Calculated properties

1. theta-aluminium oxide, nearest-neighbor Va_Al–N_O pair, charge 0, spin 1, on the Al site with 4 O at a mean 1.77 Å and the O site with 3 Al at a mean 1.83 Å, about Cs symmetry: DD-PBE0 on HSE06 geometries total spin population on the Al atoms 0.05 electrons, total spin population on the N atoms 1.43 electrons, total spin population on the O atoms 0.51 electrons